Calculated properties

monoclinic NaInSeTe (Cc), Bi_{Te} defect, 1 out of 8 by DFT (PBEsol) -> average of the 4 shortest interatomic distances from the doping site 3.092 Å, relative change in mean atomic volume -2.777 %